First-principles data

TiN in Fm-3m, Si diffusion via vacancies, on Ti's site, paired with a vacancy of Ti | optB86b-vdW on r²SCAN geometries (remark: not checked against measurements) | binding energy of the solute–vacancy pair (positive values mean binding): 0.32 eV
Nb4N3 in I4/mmm, Cu diffusion via vacancies, on Nb's site, paired with a vacancy of Nb | PBEsol on r²SCAN geometries (remark: not checked against measurements) | binding energy of the solute–vacancy pair (positive values mean binding): 0.15 eV